revPBE gives B1 C1 Mo1 (P-6m2) a density of states within about 0.2 eV of the Fermi level of 0.462 states/eV per atom and a mean Fermi velocity of 5.824 10⁵ m/s. DFT-PBEsol predicts that TiMo3 (Cmmm) (on the lattice of WMo3) has a density of states within about 0.2 eV of the Fermi level of 0.872 states/eV per atom and a mean Fermi velocity of 4.496 10⁵ m/s. DFT-PBE gives Nb1 O6 Sr2 Ti1 (P4/mmm) (+1.6% uniaxial strain along [100]) a density of states within about 0.2 eV of the Fermi level of 0.208 states/eV per atom, an energy relative to the unstrained cell of 2.671 meV/atom and a uniaxial stress, positive in tension of 4.315 GPa. DFT-PBEsol gives CuNi3 (Pm-3m) (remark: doubtful) a density of states within about 0.2 eV of the Fermi level of 1.171 states/eV per atom, a mean Fermi velocity of 2.673 10⁵ m/s and a spin polarisation near the Fermi level of -55.99 %.